an O vacancy with added H near the interface of amorphous Al2O3 on β-Ga2O3(-201) (3.1 Å into the amorphous Al2O3 from interface 1) was studied in HSE06 (remark: one site in one model; a lower structure may be missing; not checked against measurements), where its binding energy (positive if bound) relative to interstitial H 5.3 Å into the amorphous Al2O3 (Fermi level at the CBM of β-Ga2O3) equals 0.79 eV.